Calculated properties

According to RPBE//rev-vdW-DF2, the elementary step SiH3N(CH3)2(ad) → N(CH3)2(ad) + SiH3(ad) on HfSi(210) terminated by Si atoms (axis order b < c < a) (remark: not checked against measurements) has a reaction energy for separately adsorbed reactants and products of -0.01 eV. According to r2SCAN+rVV10, the reaction Si-O + NH3 → Si-NH2 + H-O of one molecule with one Si-O bond in vitreous CaMgSi2O6 (at one 1.6 Å bond picked as typical, with the attacked Si bonded to 4 O, and the leaving O to 1 Si, 1 Mg and 1 Ca at angles of 118° and 144° to the bond) (remark: a learned potential made the glass; other bonds change too; leaves out any barrier to the bond's final parting) has a ZPE of the transition state minus that of the free gas and the empty glass of 0.07 eV. According to RPBE//rev-vdW-DF2, the decomposition of *Al(CH3)3 to *Al(CH3)2 and *CH3 on N(CH3)2-modified Mo(321) (N(CH3)2 coverage 3.6 nm⁻²) (slab area 1.11 × 10⁻¹⁴ cm² per cell) (remark: the layer rearranges into a higher form than its reference, and a lower one may exist; an adsorbed state may be short-lived; it may split as it lands; the reactant is unbound in this method, so this means little) has an intrinsic activation energy of the surface step, from the adsorbed reactant of 0.09 eV. According to RPBE//rev-vdW-DF2, BH3* → BH2* + H* on acac-precovered Ir(111) (1.9 acac/nm²) (1.61 nm² cell, acac: acetylacetonate) (remark: any barrier to entering the layer is left out; the saddle is mainly another motion than the bond's breaking; further bonds break past the saddle; the top lies below the separated reactants or products) has an energy of the activated complex relative to the reactant in the gas phase of -2.04 eV. According to DD-PBE0 on HSE06 geometries, a pair made of the H interstitial and a substitutional Ca impurity at the Al site (H(i)–Ca(Al)) in wurtzite AlN (charge +1, spin 1/2, about C1 symmetry, nucleus: Al with 4 N at 1.86 to 1.90 Å, 1.9 Å from the atom with the most spin) has a ²⁷Al quadrupolar coupling constant of 6.52 MHz and a spin density integrated over the atom's Voronoi cell of -0.004 electrons. According to r²SCAN, a Ga atom (bonded to 4 O; 3.19 Å from the defect) at an O vacancy with one H 2.5 Å away (charge -1; as H on metal; the missing O was bonded to 3 In; the metals nearest to the vacant site are In at 1.6 Å, In at 1.9 Å, In at 2.2 Å, Ga at 3.2 Å and In at 3.5 Å) in amorphous oxide of In and Ga in the atomic ratio 1:1 (remark: such values missed their lab check; a learned potential made the glass; metals trap two of the electrons, and in HSE06 such forms are almost never as stable as charge +1) has a ⁷¹Ga NMR quadrupolar coupling parameter C_Q of 19.2 MHz and an asymmetry parameter of the nuclear quadrupole interaction of 0.42. According to binary-encounter-Bethe (BEB) theory on G0W0 levels//ωB97X-D3(BJ), gaseous ReO3Br (name: bromotrioxorhenium) (remark: not checked against measurements) has a total electron impact ionisation cross-section at 100 eV of 12.1 Å², a total electron impact ionisation cross-section at 200 eV of 10.2 Å², a total electron impact ionisation cross-section at 500 eV of 6.24 Å² and a total electron impact ionisation cross-section at 1000 eV of 3.85 Å². According to r2SCAN with HSE06 band edges, interstitial Mg in InAl3As4 (space group P-43m) (an ordered alloy) (remark: a lower state may be missing; the guest may have taken a host atom's site) has a zero-phonon energy for hole capture at a centre of charge 0 of 1.38 eV, a lattice relaxation energy for hole capture by the 0 charge state of 0.71 eV and a spectral width of the emission at T = 300 K (h⁺ capture, initial q = 0) of 0.45 eV. At the LAK on r2SCAN geometries level, a Zn atom (bonded to 4 O at 1.94 to 2.08 Å) in amorphous oxide of In and Zn in the atomic ratio 1:5 (pristine structure from quench run 5) (remark: such values missed their lab check; a learned potential made the glass; the sign means little, as η is near 1) shows an electric quadrupole interaction constant C_Q(⁶⁷Zn) of 15.9 MHz. According to PBE0-D3(BJ)/SMD//B3LYP-D4 with 12 explicit outer waters, the one-electron, one-H⁺ reduction of [TiOCl2(H2O)3] to [TiCl2(OH)(H2O)3] in aqueous solution (remark: the method's mean absolute error on like measurements is 0.19 V) has a standard electrode potential relative to the standard hydrogen electrode (SHE) of 0.13 V. At the LAK on r2SCAN geometries level, an H atom (neighbours In at 1.97 Å (which has 3 O), In at 2.07 Å (5 O); nearest O at 2.40 and 2.69 Å) at an O vacancy with one H 2.3 Å away (charge 0; as H on metal; the missing O was bonded to 2 In and 1 Ga; the metals nearest to the vacant site are Ga at 1.7 Å, In at 1.8 Å, In at 2.5 Å, Ga at 2.9 Å and Zn at 3.1 Å) in amorphous In-Ga-Zn-O (In:Ga:Zn = 2:3:1) (remark: not checked against measurements; a learned potential made the glass; this form is never the stable one in HSE06) shows a ¹H isotropic hyperfine parameter a of 340 MHz, a weakest principal hyperfine coupling to the hydrogen-1 nucleus of 335 MHz, an intermediate-magnitude principal value of the ¹H hyperfine tensor of 336 MHz and a principal value of A(¹H) with the largest magnitude of 348 MHz. At the r2SCAN-D4/SMD//B3LYP-D4 level, the aqueous In(OH)2(H2O)-NH2 + HCl reaction (In–N cleavage, InN cluster model) (reactants plus 3 explicit H2O, preformed etchant complex conc. 1 M, incoming group attaches to the metal first) (remark: this method missed its lab check; the metal has fewer neighbors than in many solids, so may react far more easily than its film; the metal may hold too few waters; ωB97M-V's barriers on metals are below measured ones) shows a largest free energy barrier at 25 °C measured from the reactants or any preceding minimum of 51.7 kJ mol⁻¹ and a log10 of the reaction rate per bond in 1/s from the Eyring equation at 25 °C with the preassociated etchant complex at 1 M of 3.7.